Calculated properties

Bi diffusion in fcc Cu along the Σ3 (111) symmetric tilt grain boundary with tilt axis [1-10] by RPBE (remark: the same calculation in r2SCAN missed its lab check) -> ΔE_sub of Bi relative to the most stable Bi state there 0.00 eV, excess energy of the Bi_Cu–V_Cu defect complex over the most favorable Bi state there 0.46 eV